First-principles data

With HSE06 (partly with r2SCAN force constants) + T-matrix and Boltzmann transport, we obtain for a Cu-on-C substitution in 4H-SiC (P63mc) (4H polytype, quasi-cubic (k) C site, charge +3, Cu relaxed off the site, no free-carrier scattering, 1e20 defects/cm³, averaged over directions) (remark: the same calculation in r2SCAN missed its lab check on dopants that give free carriers; the defect's scattering is probably a little low; may not be converged in the phonon mesh; from a small supercell, whose images affect the defect strongly) a reduction of the lattice thermal conductivity at 300 K of 70 % and an added thermal resistivity at 300 K of 4.8 m K/kW.